DFT results

With HSE06 ΔSCF on r2SCAN+rVV10 geometries, we obtain for a C atom (in C4H12NOSi; bonded to 2 H, N and C; one of 2 alike) of the adsorbed product of the step O-SiH2(NEt2)* + N2O → O-SiH(NEt2)(OH)* + N2 (earlier: SiH2(NEt2)2 binds at O-H and loses NEt2 as HNEt2) on α-cristobalite SiO2(101) with 4.9 single silanols per nm² (coverage 0.61 per nm²) (remark: its lab check passed, but had no case like this; the product may have lower forms) a C 1s core-level binding energy (CLBE, from the surface's pre-adsorption vacuum level, aligned to one measured peak) of 291.02 eV.